Formula; Symmetry; System; Functional; Remark; Result
α-cristobalite SiO2(101) with 4.9 single silanols per nm²; -; "band of the antisymmetric Hf-N stretch of N bonded to two C and Hf (mixed with the rock of CH3 bonded to N; symmetric N-C stretch of CH3 bonded to N; one mode per cell) at the reacting site after the step Ge-O-H* + Hf(NMe2)4 → Ge-O-Hf(NMe2)3* + HNMe2 (earlier: GeCl4 binds at O-H and loses Cl as HCl, then H2O replaces the grafted group's Cl with OH, releasing HCl (three times)), 1.6 nm² cell"; r²SCAN+rVV10; "such values missed their lab check in r2SCAN+rVV10; the product may have lower forms"; "vibrational frequency in the harmonic approximation 539 1/cm; harmonic band position after H → D exchange 483 1/cm"
(101̄0) surface of AlN with one NH₂ group bonded to each outermost aluminum and one hydrogen atom to each outermost nitrogen; -; "band of the wag of NH2 bonded to Al (the lower in wavenumber of 2 such; 2 modes per cell) at the reacting site before the step N-H* + N-Hf(NH2)3* → (N)2Hf(NH2)2* + NH3 (earlier: HfCl4 binds at N-H and loses Cl as HCl, then NH3 replaces the grafted group's Cl with NH2, releasing HCl (three times)), 0.9 nm² cell"; rev-vdW-DF2; -; intensity-weighted harmonic frequency ΣI_iω_i/ΣI_i 625 1/cm
β-Si₃N₄(101̄0) (NH₂: 4.5 nm⁻², NH: 4.5 nm⁻²); -; band of the N-H stretch of hydrogen-bonded NH bonded to two Si (one mode per cell) at the reacting site after the step N-H* + SiMe3(NMe2) → N-SiMe3* + HNMe2, 1.3 nm² cell; rev-vdW-DF2; "such values missed their lab check in r2SCAN+rVV10; the product may have lower forms"; vibrational frequency in the harmonic approximation 3233 1/cm
p(2×2)-O on Ru(0001) at a quarter monolayer in hcp hollows; -; "band of the C-C stretch of CH3 bonded to C (mixed with the skeletal bend at C bonded to three C and Pt; skeletal bend at Pt bonded to seven C and two Ru; one mode per cell) at the reacting site after the step Pt(MeCp)Me3 → Pt(MeCp)Me2* + Me*, 1.0 nm² cell"; rev-vdW-DF2; "such values missed their lab check in r2SCAN+rVV10; the product may have lower forms"; vibrational frequency in the harmonic approximation 619 1/cm
amorphous InGaZnO₄ surface carrying 6.9 × 10¹⁴ OH/cm²; -; band of the Ga-O stretch of O bonded to Ga and Si (one mode per cell) at the reacting site after the step O-SiH2(NHtBu)* + H2O → O-SiH2(OH)* + tBuNH2 (earlier: SiH2(NHtBu)2 binds at O-H and loses NHtBu as tBuNH2), 1.2 nm² cell; rev-vdW-DF2; "such values missed their lab check in r2SCAN+rVV10; one small patch, and a learned potential made the glass; the product may have lower forms"; vibrational frequency in the harmonic approximation 520 1/cm
2H-MoS₂; #194; defect pair of N incorporated on the S sublattice and W incorporated on the Mo sublattice, 2H polytype, at the measured lattice, charge 0, Cs symmetry, local vibrational mode: the 2nd highest of 3; PBEsol; -; vibrational frequency in the harmonic approximation 569 1/cm
pristine Ir(111); -; band of the Si-H stretch of SiH bonded to three Ir (one mode per cell) at the reacting site after the step SiH2Cl* → SiH2* + Cl* (earlier: SiH2Cl2 dissociates at its bond to Cl), 1.0 nm² cell; rev-vdW-DF2; "such values missed their lab check in r2SCAN+rVV10; one H had left the Si atom beforehand, which the equation doesn't show; the product may have lower forms"; vibrational frequency in the harmonic approximation 2135 1/cm
hexagonal La₂O₃; #164; defect pair of interstitial H and a native O interstitial, charge -1, at a 6-fold site of O, C2h symmetry, local vibrational mode: the 3rd highest of 5; PBEsol at r²SCAN's lattice; the structure may be metastable in r2SCAN; harmonic frequency calculated in the 70-atom host supercell with one k-point 1110 1/cm
clean (1̄11) surface of HfO₂ in the monoclinic phase; -; "band of the Hf-O stretch of O bonded to Hf and Mo (mixed with the Mo-Cl stretch of Cl bonded to Mo; one mode per cell) at the reacting site after the step MoCl5 → MoCl4* + Cl*, 1.3 nm² cell"; rev-vdW-DF2; "such values missed their lab check in r2SCAN+rVV10; the product may have lower forms"; vibrational frequency in the harmonic approximation 394 1/cm
GaAs; -; defect pair of Si incorporated on the As sublattice and interstitial Li, charge 0, C3v symmetry, local vibrational mode: the 2nd highest of 4, shared by the defect's Si and Li, 2-fold degenerate; r2SCAN; -; "vibrational frequency in the harmonic approximation 379 1/cm; harmonic frequency calculated in the 64-atom host supercell with one k-point 382 1/cm; ω_harm (⁶Li substituted for ⁷Li at the defect Li) 403 1/cm; harmonic frequency with the defect's ²⁸Si replaced by ³⁰Si 377 1/cm"
4H-SiC(0001) surface with each topmost Si atom terminated by one OH group; -; band of the Si-O stretch of OH bonded to Hf and Si (2 modes per cell) at the reacting site after the step O-H* + Hf(NMe2)4 → O-Hf(NMe2)3* + HNMe2, 1.0 nm² cell; r²SCAN+rVV10; "an idealized termination; the product may have lower forms"; "intensity-weighted harmonic frequency ΣI_iω_i/ΣI_i 789 1/cm; harmonic band position after H → D exchange 769 1/cm"
otherwise H-covered Si(110); -; band of the bend of SiH bonded to three Si (4 modes per cell) beside the reacting site before the step PH3(g) → PH2* + H* (at two bonded surface atoms (bare Si and bare Si)), 1.3 nm² cell; PBEsol; -; intensity-weighted harmonic frequency ΣI_iω_i/ΣI_i 590 1/cm
Ge(100)-(2×1), with one SH and one H on each dimer, and every SH on the same side of the row; -; band of the umbrella of CH3 bonded to N (6 modes per cell) at the reacting site after the step S-H* + Hf(NMe2)4 → S-Hf(NMe2)3* + HNMe2, 1.3 nm² cell; PBEsol; the product may have lower forms; intensity-weighted harmonic frequency ΣI_iω_i/ΣI_i 1386 1/cm
hydrogen-covered (100) face of Si₀.₅Ge₀.₅ (2×1 phase, one H bound to each dimer atom); -; "band of the N-C stretch of CH2 bonded to C and N (mixed with the N-C stretch of CH3 bonded to N; the higher in wavenumber of 2 such; 3 modes per cell) at the reacting site after the step Si-H* + Hf(NEtMe)4 → Si-Hf(NEtMe)3* + HNEtMe, 1.2 nm² cell"; PBEsol; "one random arrangement of the alloy; the product may have lower forms"; intensity-weighted harmonic frequency ΣI_iω_i/ΣI_i 1166 1/cm
alpha-quartz GeO₂; #152; defect pair of Y incorporated on the Ge sublattice and interstitial H, charge 0, C1 symmetry, local vibrational mode: the 2nd highest of 4, a bend or wag of H across its bond to O; r2SCAN; -; "vibrational frequency in the harmonic approximation 1135 1/cm; harmonic frequency calculated in the 72-atom host supercell with one k-point 1155 1/cm; harmonic frequency ω with an O atom 0.98 Å away from the defect's H labeled as ¹⁸O instead of ¹⁶O 1131 1/cm"
tetragonal SrTiO3; I4/mcm; Mg on Ti's site next to interstitial H, charge -1, Cs symmetry, local vibrational mode: the 3rd highest of 3, a bend or wag of H across its bond to O; r2SCAN; the perfect host has unstable modes in r2SCAN; vibrational frequency in the harmonic approximation 972 1/cm
bare InP(110) surface with no adsorbates; -; "band of the symmetric Hf-Cl stretch of Cl bonded to Hf and In (mixed with the Hf-P stretch of P bonded to Hf and three In; one mode per cell) at the reacting site after the step HfCl4 → HfCl3* + Cl*, 1.5 nm² cell"; PBEsol; the product may have lower forms; vibrational frequency in the harmonic approximation 342 1/cm
pristine Cu(111); -; band of the symmetric Cu-O stretch of O bonded to three Cu (one mode per cell) at the reacting site after the step MoO2Cl2 → MoOCl2* + O*, 0.9 nm² cell; r²SCAN+rVV10; "such values missed their lab check in r2SCAN+rVV10; the product may have lower forms"; vibrational frequency in the harmonic approximation 515 1/cm
hydroxylated α-Al2O3(1-102), with 4.1 terminal OH and 4.1 bridging OH per nm²; -; "band of the bend of OH bonded to three Al (the 4th highest in wavenumber of 4 such; 2 modes per cell) at the reacting site after the step O-H* + SiMe3(NMe2) → O-SiMe3* + HNMe2, 1.2 nm² cell"; PBEsol; "such values missed their lab check in r2SCAN+rVV10; the product may have lower forms"; intensity-weighted harmonic frequency ΣI_iω_i/ΣI_i 1123 1/cm
c-BAs; -; defect pair of C incorporated on the As sublattice and Si incorporated on the B sublattice, charge 0, C3v symmetry, local vibrational mode: the 8th highest of 9, 2-fold degenerate, in a phonon gap; r2SCAN; its lab check passed, but had no case like this; "vibrational frequency in the harmonic approximation 417 1/cm; vibrational frequency in the harmonic approximation with the defect's C labelled as ¹³C rather than ¹²C 413 1/cm; harmonic frequency with the defect's ²⁸Si replaced by ³⁰Si 413 1/cm"
pristine Rh(111); -; "loss peak (mostly the C-H stretch of CH3 bonded to two Rh; the lower in wavenumber of 2 such) in the infrared difference spectrum (after less before, reacting groups only, field normal to the surface, 20 cm-1 line width) of the step Me* + H* → CH4 (earlier: CH4 dissociates at a bond to H), 1.0 nm² cell"; r²SCAN+rVV10; "such values missed their lab check in r2SCAN+rVV10; the product may have lower forms"; vibrational frequency in the harmonic approximation 2423 1/cm